Hf2Si3 in No. 59 was studied in r2SCAN+rVV10, where its spin polarisation of the current, negative for the minority spin equals 0.00 %, its root-mean-square Fermi velocity equals 5.87 10⁵ m/s, its lowest plasma frequency of any direction equals 2.93 eV, its resistivity times mean free path equals 19.5 10⁻¹⁶ Ω m², its resistivity times mean free path, along the best axis equals 15.8 10⁻¹⁶ Ω m² and its resistivity times mean free path, along the worst axis equals 31.8 10⁻¹⁶ Ω m².

Sr5Bi3O12 in No. 2 was studied in DFT (r2SCAN), where its spin polarisation of the current, negative for the minority spin equals 0.00 %, its lowest plasma frequency of any direction equals 0.32 eV, its highest plasma frequency of any direction equals 1.79 eV, its resistivity times mean free path equals 85.6 10⁻¹⁶ Ω m², its resistivity times mean free path, along the best axis equals 38.3 10⁻¹⁶ Ω m² and its resistivity times mean free path, along the worst axis equals 927.7 10⁻¹⁶ Ω m².

Within r2SCAN+D4, Pt3Te2 in No. 166 is found to have a spin polarisation of the current, negative for the minority spin of 0.00 %, a root-mean-square Fermi velocity of 7.02 10⁵ m/s, a plasma frequency along a of 6.00 eV, a plasma frequency along b of 6.00 eV, a plasma frequency along c of 4.02 eV and a lowest plasma frequency of any direction of 4.02 eV.

Hg3Cd3In in No. 107 was studied in DFT (r2SCAN), where its spin polarisation of the current, negative for the minority spin equals 0.00 %, its lowest plasma frequency of any direction equals 6.42 eV, its highest plasma frequency of any direction equals 7.60 eV, its resistivity times mean free path equals 12.5 10⁻¹⁶ Ω m², its resistivity times mean free path, along the best axis equals 11.6 10⁻¹⁶ Ω m² and its resistivity times mean free path, along the worst axis equals 14.8 10⁻¹⁶ Ω m².